Simulation summary

compound & symmetry & system & theory & remark & result \\
\hline
S in place of one Co atom 0.9 Å below the Co/Si-terminated CoSi(100) surface & - & S relaxes off the site & r2SCAN+rVV10 on rescaled rev-vdW-DF2 geometries & the same calculation in rev-vdW-DF2 missed its lab check on pure metals; the slab may have a lower magnetic state; the clean slab may be magnetic; metastable, as the impurity lies lower away from the site & E_f(S_Co) referenced to H2S(g) − H2(g) and to FM bulk Co -0.03 eV \\
Si0.5Ge0.5(100)-(2×1), with one F on each dimer atom & - & etch step (*Si)SiF3 + F(g) → *Si• + SiF4(g) (F• breaking the last Si-Si back bond; once the site has reacted with 2 F2), at a site where one Si atom starts bonded to F at 1.56, F at 1.59, F at 1.60, Si at 2.34 Å, 1.22 nm² cell & HSE06-D3(BJ)//r2SCAN+rVV10 & not checked against measurements; one random arrangement of the alloy & E_rxn, isolated reactants to isolated products -4.06 eV \\
alpha-cristobalite SiO2 (101) surface, single silanol coverage 4.9 /nm² & - & reaction O-SiH2I* + NH3 → O-SiH2(NH2)* + HI (co-reactant's ligand exchange; following O-H* + SiH2I2 → O-SiH2I* + HI; the grafted Si is bonded to one O of the surface), 1.63 nm² supercell & HSE06-D3(BJ)//r2SCAN+rVV10 & not checked against measurements & adsorption energy before reaction (negative if bound) -0.70 eV; energy of reaction between isolated reactants and isolated products 0.13 eV; reaction energy from separated reactants to adsorbed products, before desorption -0.31 eV; E_des (product) 0.45 eV \\
O_i in a-In-Ga-Zn-O (In:Ga:Zn = 3:1:2) & - & site relaxing to an O–O peroxide dimer in the 0 charge state, with neighbors Zn at 2.16 Å and In at 2.21 and 2.40 Å on one end, In at 2.12 and 2.25 Å on the other & HSE06 (relaxed in HSE06) & a learned potential made the glass; not checked against measurements, and a related check on crystals missed; the RPA puts such levels lower in energy; one site in one model; includes a lasting rearrangement of the glass & (0/2-) CTL below the CBM 0.90 eV \\
InGaZnO4 with an amorphous structure & - & O atom (bonded to 1 Ga and 3 Zn at 1.87 to 2.15 Å), defect-free, melt-quenched sample 2 & HSE06 on r2SCAN geometries & such values missed their lab check; a learned potential made the glass & ¹⁷O QCC (C_Q) 2.66 MHz \\
wurtzite-type ZnO containing La at 8.33% of cation sites and charge-balancing cation vacancies at 4.17% of cation sites & - & stress-free, Zn42La4O48 SQS supercell, one configuration & DFT (r2SCAN) & not checked against measurements & lattice constant a 3.255 Å; c lattice parameter 5.308 Å \\
decomposition of adsorbed CH2CH to adsorbed CH2 and adsorbed CH on the Mo(110) surface & - & - & optB88-vdW//rev-vdW-DF2 & the same calculation in rev-vdW-DF2 missed its lab check; the barrier may be far too high, as the path may not begin at the reactant's lowest pose; only an estimate, as no saddle converged & activation barrier relative to the adsorbed reactant 0.96 eV \\
Si (silicon) & - & defect pair of a monovacancy and an interstitial H atom, charge -1, spin 1, about C3v symmetry, nucleus: Si with 3 Si at 2.34 to 2.37 Å, with the most spin, mean of 3 alike & r2SCAN on HSE06 geometries & the ground state is unsure; the isotropic part lacks core polarization & isotropic HFCC of ²⁹Si -233 MHz; anisotropic ²⁹Si hyperfine constant b (A∥ = a + 2b) -18.2 MHz \\
wurtzite AlN with Y on 25% of the cation sites, with the dopants filling adjacent basal planes in turn & - & stress-free, Al36Y12N48 cell & r2SCAN+rVV10 & the cell is held, and may deform if free & effective polar phonon frequency perpendicular to the c axis 548 cm^-1; ω_eff,∥ of the polar phonons (∥ c) 557 cm^-1 \\
In-Ga-Zn oxide (amorphous, 1:3:6 metal atomic ratio) & - & Ga atom (neighbours O at 1.85, 1.85 and 1.88 Å; nearest metal Zn at 2.79 Å; 1.74 Å from the defect) with the most spin in its sphere at an O vacancy (charge +1; the missing O was bonded to 1 Ga and 2 Zn; nearest metals Zn at 1.7 Å, Ga at 1.7 Å, Zn at 2.3 Å, Zn at 2.6 Å and Ga at 3.3 Å) & DFT (r2SCAN) & not checked against measurements; a learned potential made the glass; this method's Ga and In couplings were 30 to 70% too small in two measured radicals; the isotropic part lacks core polarization; this form is never the stable one in HSE06 & isotropic component of the ⁶⁹Ga hyperfine coupling tensor 1465 MHz; smallest-magnitude principal value of the ⁶⁹Ga hyperfine tensor 1399 MHz; ⁶⁹Ga hyperfine tensor eigenvalue of second-largest magnitude 1400 MHz; principal ⁶⁹Ga HFCC (largest in magnitude) 1596 MHz \\
RuAl(100)-Al surface carrying an atomic Ru adlayer & - & supercell area of 1.07 nm² & r2SCAN+rVV10//rev-vdW-DF2 & not checked against measurements; lies above a mixture of thinner and denser layers in rev-vdW-DF2 & integral formation energy per adsorbate at 18.6 nm⁻², Ru(s) reference 0.62 eV \\
Ni(cyclo[CCHCHCHCH]) adsorbed on Al/Ni-terminated NiAl(110) & - & - & optB88-vdW//rev-vdW-DF2 & the same calculation in rev-vdW-DF2 missed its lab check & formation energy, ΔE_form, using solid Ni, CH4 gas and H2 gas as references 6.27 eV \\
reactant complex of the gas-phase abstraction Ru(EtCp)(dmpd) + H → Ru(cyclo[C(CHCH3)CHCHCHCH])(dmpd) + H2 & - & doublet; dmpd: 2,4-dimethylpentadienyl & PBE0-D3(BJ)//ωB97X-D3(BJ) & not checked against measurements & enthalpy change from the free reactants at 298 K -1.3 kJ mol⁻¹ \\
BN & F-43m & vacancy of B, charge 0, spin 3/2, about Td symmetry, nucleus: B with 4 N at 1.56 Å, 2.88 Å from the atom with the most spin, mean of 12 alike & hybrid DFT (HSE06) & in a test radical the isotropic part was over 25% off the all-electron value & isotropic ¹¹B hyperfine coupling constant -0.73 MHz; ¹¹B anisotropic hyperfine constant b (A∥ = a + 2b) 0.31 MHz \\
Al(N(CH3)2)2I(ad) → Al(N(CH3)2)2(ad) + I(ad) on Al3Ta(110) (Al-terminated) & - & - & RPBE//rev-vdW-DF2 & - & activation barrier relative to the adsorbed reactant 0.32 eV; energy of the activated complex relative to the reactant in the gas phase -1.25 eV \\
gas-phase dissociative electron attachment e⁻ + c-C3F6O → C3F5O (SMILES FC(F)(F)[C]1OC1(F)F) + F⁻ & - & parent molecule: hexafluoropropylene oxide & PBE0-D3(BJ)//ωB97X-D3(BJ) & not checked against measurements & 0 K thermochemical threshold energy 1.70 eV \\
unsupported (110) slab of rutile TiO2 (space group P42/mnm) containing 4 cation layers & - & pristine surfaces, ε_biaxial = +2% & one-shot HSE06 on r2SCAN+rVV10 orbitals and geometries & not checked against measurements & surface formation energy (mean of both faces, relative to the equally strained crystal) 0.5 J m⁻² \\
ALD surface step NH3* + O* → NH2* + OH* on Ru(0001) with 5.9 nm⁻² of preadsorbed O & - & supercell area of 1.02 nm² & r2SCAN+rVV10//rev-vdW-DF2 & the same calculation in rev-vdW-DF2 missed its lab check on clean surfaces' barriers & transition-state energy relative to the separately adsorbed reactants 1.27 eV; reverse barrier referenced to the products adsorbed separately 0.28 eV; coverage-induced shift of the transition-state energy from its clean-surface value, both relative to the gas phase 0.40 eV \\
SiBr adsorbed on Si-terminated t-MoSi2(112) & - & - & optB88-vdW//rev-vdW-DF2 & the same calculation in rev-vdW-DF2 missed its lab check; the surface itself rearranges & ΔE_f (vs. SiH4(g), HBr(g), H2(g)) -1.05 eV \\
SrTiO3 in its perovskite form & - & (110) film coherently strained to SrMoO3, space group P1 & DFT-PBEsol & not checked against measurements & strain energy with respect to the stress-free structure 23.4 meV per formula unit; average in-plane stress (tensile positive) 4.2 GPa; in-plane biaxial strain (tensile positive) 1.50 % \\
hcp lead & P6_3/mmc & J ⟂ [11-20] within the (0001) surface plane, single crystal, Fuchs-Sondheimer-type diffuse surfaces with p = 0 & r2SCAN + a Boltzmann size-effect model & not checked against measurements; the phonons aren't converged; the lattice has imaginary phonons at 295 K in one or more functionals & square-wire resistivity at 295 K and 5 nm linewidth 43.5 μΩ cm; square-wire resistivity at 295 K and 10 nm linewidth 35.3 μΩ cm; square-wire resistivity at 295 K and 20 nm linewidth 31.3 μΩ cm \\
reaction Si(SiH3)2(OH)-SiH3 + F⁻ (Si-Si cleavage, aqueous, Si cluster model) & - & 1 M etchant, 6 more waters treated explicitly, associative channel & ωB97M-V/SMD//B3LYP-D4 & this method missed its lab check; no saddle was found, so a constrained structure stands in for it & relative electronic energy of TS2 (Si–Si scission, separated reactants = 0) 8.0 kJ mol⁻¹ \\
ordered Hf0.5Zr0.5O2 & Pc & oxygen divacancy, polar orthorhombic phase, Hf and Zr in alternate (001) planes, charge -1, spin 1/2, on the O site with 2 Hf and 2 Zr at a mean 2.19 Å and the O site with 2 Hf and 2 Zr at a mean 2.19 Å, about C1 symmetry, nucleus: Hf with 6 O at 2.04 to 2.23 Å, 3.86 Å from the atom with the most spin & DD-PBE0 on HSE06 geometries & this charge is never the stable one & ∫(ρ↑ − ρ↓) dV over the atom's Voronoi cell 0.095 electrons \\
amorphous In-Ga-Zn oxide (In:Ga:Zn = 2:1:2) & - & In atom (with a share of the trapped electrons; neighbours O at 2.11, 2.12, 2.14 and 2.31 Å; nearest metal Ga at 2.75 Å; 1.92 Å from the defect) at an O vacancy (charge 0; the missing O was bonded to 3 In and 1 Ga; nearest metals Ga at 1.6 Å, In at 1.9 Å, In at 2.4 Å, In at 2.4 Å and Ga at 3.5 Å) & r2SCAN ΔSCF & not checked against measurements; a learned potential made the glass & In 3d chemical shift in binding energy, referenced to the average of all In sites in the defect-free film -0.05 eV \\